Computed values

formula & symmetry & theory & remark & result & experiment \\
\hline
CdGa2Se2S2 & C2 & HSE06 & - & computed direct gap Eg^dir 2.74 eV; computed band gap including spin-orbit coupling 2.67 eV & CdGa2Se2S2 (phase not stated): band gap 2.67 eV (300 K, direct, absorption) \\
Er3As2Te(10-12) surface & P-3m1 & r2SCAN & on (10−12), next to Er & H2O dissociated-state energy with the fragments next to each other (r2SCAN meta-GGA) -1.42 eV & - \\
Ag16Al15SbSe8S24 & P1 & r2SCANh & - & V/N 22.2 Å^3/atom & - \\
Cu2Nb3Se6 & Cmc21 & r2SCAN+rVV10 & - & V/N 19.7 Å^3/atom & - \\
Y3NTe3 & P21/c & r2SCAN & - & V/N 28.6 Å^3/atom & - \\
Ca3ZnFe12Ti16O48 & P1 & r2SCAN+U & - & calculated density 4.74 g/cm3; E_hull (compound itself excluded from the hull) 48 meV/atom & - \\
Sr2La2O5 & Cc & HSE06 & - & net spin moment 0.00 μB/atom & - \\
Ag2Zn(CO3)2 & R-3 & r2SCAN+rVV10 & - & K0 107 GPa & - \\